Task: estimate the r²SCAN+rVV10 shifted to the HSE06 gap result for Ga2PdBr4Cl4 (C2/m).
Answer: refractive index at 589 nm (at 35° from c) 1.81, refractive index at 589 nm (along b) 1.99 and refractive index at 589 nm (at 37° from a) 2.12

Q: What does r²SCAN shifted to the HSE06 gap give for K2Ca4Si8O21 (P-1)?
A: The refractive index at 589 nm (at 31° from b) is 1.58, the refractive index at 589 nm (nearly perpendicular to the ab plane) is 1.59 and the refractive index at 589 nm (at 13° from a) is 1.59.

Task: estimate the r²SCAN+U+rVV10 shifted to the HSE06 gap result for Tl2FeCl4 (P21).
Answer: refractive index at 589 nm (along b) 1.98, refractive index at 589 nm (perpendicular to the bc plane) 2.01 and refractive index at 589 nm (along c) 2.05

Task: estimate the r²SCAN+rVV10 shifted to the HSE06 gap result for Cs3TlSe3 (C2/m).
Answer: refractive index at 589 nm (at 37° from a) 2.19, refractive index at 589 nm (along b) 2.38 and refractive index at 589 nm (at 50° from c) 2.40

Q: What does r²SCAN shifted to the HSE06 gap+SOC give for Ba3PbS4O16 (Pm)?
A: The refractive index at 589 nm (along b) is 1.74, the refractive index at 589 nm (along a) is 1.74 and the refractive index at 589 nm (along c) is 1.76.

Task: estimate the r²SCAN+rVV10 shifted to the HSE06 gap result for YCeRb2S4 (P2/m).
Answer: refractive index at 589 nm (perpendicular to the ab plane) 1.98, refractive index at 589 nm (along b) 2.08 and refractive index at 589 nm (along a) 2.08

Task: estimate the r²SCAN+U+rVV10 shifted to the HSE06 gap result for Pd2CoO6 (P-31m).
Answer: refractive index at 589 nm (across c) 3.63 and refractive index at 589 nm (along c) 2.74

Task: estimate the r²SCAN+rVV10 shifted to the HSE06 gap result for GeBi2Po4 (R-3m).
Answer: refractive index at 589 nm (across c) 2.41 and refractive index at 589 nm (along c) 2.96